Computed values

Task: estimate the r2SCAN+rVV10 result for a Si dangling bond (backed by two O and one Si) near the interface of SiO2 on Si0.75Ge0.25(110) strained to Si (1.4 Å into the amorphous SiO2 from interface 1, total charge 0, reaction: Si-H + HCl → Si-Cl + H2) (remark: one path at one site in one model; not checked against measurements).
Answer: Ea (forward) 1.27 eV

Q: What does HISS give for an O vacancy near the interface of amorphous La2O3 on amorphous HfO2 (1.3 Å into the amorphous HfO2 from interface 1, total charge +1, reaction: H in the O vacancy → the vacancy + H on a nearby anion) (remark: one path at one site in one model; not checked against measurements)?
A: The Ea (forward) is 2.76 eV.

Task: estimate the HISS result for an In DB (neighbors: 2 As, 1 O) near the HfO2/InAs(001) interface (In-terminated InAs) (0.3 Å into the InAs from interface 1, the upper cation-terminated (001) face of InAs against HfO2, total charge 0, reaction: among the atoms of In• + HF, a step that breaks As-In and F-H and forms As-H) (remark: one path at one site in one model; a more direct path may be much lower; the start was held apart, and is no minimum; the path dips below its start; not checked against measurements).
Answer: Ea (forward) 0.46 eV

Task: estimate the r2SCAN+rVV10 result for an O vacancy near the interface of HfO2 on Si(001) (1.0 Å into the amorphous HfO2 from interface 2, the lower (001) face of Si against HfO2, total charge 0, reaction: the O vacancy + H2 → 2 H on its cations) (remark: one path at one site in one model; the H2 is bound to the site; may include a change elsewhere in the stack; not checked against measurements).
Answer: Ea (forward) 0.06 eV, reverse barrier 1.41 eV and energy of the final state relative to the initial state -1.34 eV

Task: estimate the r2SCAN result for a regular Si-O bond near the interface of amorphous La2O3 on amorphous SiO2 (2.7 Å into the amorphous SiO2 from interface 1, total charge 0, reaction: Si-O + HCl → Si-Cl + H-O) (remark: one path at one site in one model; not checked against measurements).
Answer: Ea (forward) 2.96 eV, reverse barrier 3.48 eV and energy of the final state relative to the initial state -0.52 eV

Q: What does HISS give for a near-interface O vacancy in polar-face SiO2/4H-SiC interface model 3 (0.6 Å into the amorphous SiO2 from interface 1, the Si face, (0001), of 4H-SiC against SiO2, total charge 0, reaction: Si-Si + H2 → Si-H + H-Si) (remark: one path at one site in one model; not checked against measurements)?
A: The Ea (forward) is 2.80 eV, the reverse barrier is 1.55 eV and the energy of the final state relative to the initial state is 1.25 eV.

Q: What does RPBE give for a dangling bond of Si3≡Si• type near the Si(001)/HfSiO4 interface (0.6 Å into the Si from interface 1, the upper (001) face of Si against HfSiO4, total charge 0, reaction: Si-H → bare Si + H on a nearby anion) (remark: one path at one site in one model; the same calculation in HSE06 missed its lab check)?
A: The Ea (forward) is 1.74 eV.

Task: estimate the RPBE result for a Ge dangling bond (backed by two Ge and one Si) near the interface of SiO2 on relaxed Si0.25Ge0.75(001) (0.5 Å into the Si0.25Ge0.75 from interface 2, total charge 0, reaction: Ge• + HF → Ge-F + H) (remark: one path at one site in one model; a route with other bond changes is lower; not checked against measurements).
Answer: Ea (forward) 1.92 eV and reverse barrier 0.29 eV

Q: What does HSE06 give for oxygen vacancy (V_O) in the vicinity of the HfO2/GaN(0001) interface (2.5 Å into the amorphous HfO2 from interface 1, the Ga face, (0001), of GaN against HfO2, total charge +1, reaction: H in the O vacancy → the vacancy + H on a nearby anion) (remark: one path at one site in one model; not checked against measurements)?
A: The Ea (forward) is 2.39 eV, the reverse barrier is 0.07 eV and the energy of the final state relative to the initial state is 2.32 eV.

Task: estimate the r2SCAN result for an As dangling bond (backed by two Ga and one As) near the interface of Al2O3 on As-terminated GaAs(001) (1.2 Å into the GaAs from interface 1, the upper As-terminated (001) face of GaAs against Al2O3, total charge 0, reaction: among the atoms of As• + HCl, a step that breaks Cl-H and forms As-H) (remark: one path at one site in one model; a more direct path may be much lower; not checked against measurements).
Answer: Ea (forward) 0.05 eV and reverse barrier 1.82 eV

Task: estimate the r2SCAN+rVV10 result for a Si dangling bond (backed by three Si, a centre of the Pb family) near the interface of SiO2 on Si(001) (0.9 Å into the Si from interface 1, total charge 0, reaction: Si• + H2 → Si-H + H) (remark: one path at one site in one model; the released atom ends up bonded, not free; the same calculation in HSE06 missed its lab check).
Answer: Ea (forward) 0.49 eV

Task: estimate the HSE06 result for a dangling bond of Ge3≡Ge• type near the Ge(001)/GeO2 interface (0.9 Å into the Ge from interface 1, total charge 0, reaction: Ge• + HCl → Ge-Cl + H) (remark: one path at one site in one model; an end point may not be fully relaxed; may include a change elsewhere in the stack; not checked against measurements).
Answer: Ea (forward) 1.55 eV, reverse barrier 0.32 eV and energy of the final state relative to the initial state 1.23 eV